Crystal, Case, Functional, Remark, Result
amorphous In-Ga-Zn oxide (In:Ga:Zn = 5:1:3), "In atom (bonded to 6 O; 3.86 Å from the defect) at an O vacancy with one H 2.4 Å away (charge -1; as H on metal; the missing O was bonded to 2 In, 1 Ga and 1 Zn; the metals nearest to the vacant site are In at 1.5 Å, In at 1.8 Å, Zn at 2.6 Å, Ga at 2.9 Å and Zn at 3.7 Å)", LAK on r2SCAN geometries, "such values missed their lab check, which had only other elements; a learned potential made the glass; it may ionize in a larger cell; metals trap two of the electrons, and in HSE06 such forms are almost never as stable as charge +1", ¹¹⁵In quadrupole coupling C_Q (eQV_zz/h) -320 MHz
Be at the Σ3 (111)[1-10] symmetric tilt grain boundary in bcc Mo, one solute atom per 0.69 nm², RPBE, only its sign in r2SCAN was checked against measurements, "Rice-Wang change in work of separation per solute atom, solute at its most stable site on either fracture surface (negative if embrittling) 0.38 eV"
amorphous Ga-Zn-O with Ga:Zn = 1:2, "Ga atom (bonded to 4 O at 1.81 to 1.88 Å), defect-free, quenched sample 7", HSE06 on r2SCAN geometries, such values missed their lab check; a learned potential made the glass, C_Q(⁷¹Ga) -14.9 MHz
the reaction CF3C(O)2CC(CF3)O* → CC(CF3)O* + CF3C(O)O* on Rh(100), -, harmonic transition-state theory on optB88-vdW//rev-vdW-DF2, the same calculation in rev-vdW-DF2 missed its lab check on barriers, "log10 of the rate constant of the forward reaction in s⁻¹ at 200 °C 6.9; log10 of the rate constant of the forward reaction in s⁻¹ at 300 °C 8.1; log10 of the rate constant of the forward reaction in s⁻¹ at 400 °C 8.9; log10 of the reverse rate constant in s⁻¹ at 300 °C, per site at unit coverages 0.2"
the reaction AlH(CH3)2* → AlH(CH3)* + CH3* on Al/Ni-terminated NiAl(110) precovered with 3.0 Me-amd per nm², "1.64 nm² cell, Me-amd: N,N'-dimethylacetamidinate", optB88-vdW//rev-vdW-DF2, "the same calculation in rev-vdW-DF2 missed its lab check on clean surfaces' barriers; the barrier may be too high, as the path starts above the reactants' lowest state; the layer rearranges into a higher form than its reference, and a lower one may exist; the clean surface's cell may differ in width", "transition-state destabilization relative to the clean surface, both energies referenced to the gas (positive = less stable) 1.06 eV"
"bare, unpassivated (101̄0) AlN", "surface N atom (bonded to 3 Al, and to C of the adsorbate; 0.1 Å above the adsorbate-free surface's top heavy atom) beside intact adsorbed CF2, coverage 1.08 per nm²", HSE06 ΔSCF on r2SCAN+rVV10 geometries, "its lab check passed, but had no case like this; at best metastable, as a reacted form is lower", "N 1s binding energy (referenced to the vacuum level of the adsorbate-free surface, calibrated to one measured line) 402.65 eV; binding energy offset of the nitrogen 1s photoemission peak from the substrate's own peak 1.52 eV"
bare diamond(001)-2×1, "neutral Ge atom on C's site, 1.01 nm² cell", HSE06-D3(BJ)//r2SCAN+rVV10, r2SCAN+rVV10 missed its lab check, "E_seg(9→4), inter-row site, negative = favourable -1.85 eV; segregation energy to the 4th atomic layer from the 9th, under a dimer row (negative = energetically favored) 1.47 eV; energy of the atom in the sixth layer relative to the ninth layer -0.09 eV"
"dimerized Si₀.₅Ge₀.₅(100) with OH at the Si end and H at the Ge end of each dimer, on alternating sides of the row", "etch step (*GeH)(*Si)2Si(OH) + HF(g) + HF(g) → (*GeH)(*Si)2SiF + HF(g) + H2O(g) (HF replacing OH, with a second HF as the proton's relay), at the Si that starts bonded to O at 1.66, Si at 2.35, Si at 2.36 and Ge at 2.47 Å, whose 1.66 Å bond breaks, 1.22 nm² cell", r2SCAN+rVV10, this method missed its lab check on barriers; one random arrangement of the alloy, "E(TS) − E(adsorbed reactants) 0.91 eV; transition state energy E_TS referenced to the free reactants -0.55 eV; energy barrier for the back reaction from the adsorbed product complex 0.71 eV; overall E_a (max. rise from any state to a later one, incl. desorption) 1.06 eV"